DFT results

According to r2SCAN+rVV10, the (001) surface of diindium pentatelluride(II) (outermost layer Te, subsurface Te and In) has a cleavage energy of 20.3 meV Å⁻² and a mean of the two principal surface stresses (tension positive) of 0.0 N/m. At the HSE06 hybrid DFT level, a complex of N substituting for O and Hf substituting for Y in cubic yttrium(III) oxide (Ia-3, cubic) (remark: shallow levels aren't counted) shows a lower limit of the stable charge-state range of -1 e. According to r2SCAN meta-GGA, Al in dilute solid solution in cubic niobium mononitride (remark: it replaces Nb) has a ΔH_sol at saturation of 0.30 eV and a relaxation volume ΔV_rel of -4.3 Å³ per solute atom. According to r2SCAN meta-GGA, the (10-10) surface of WFe2 (P63/mmc) (ending in W2Fe over 2 Fe) has a mean of the two principal surface stresses (tension positive) of 2.2 N/m.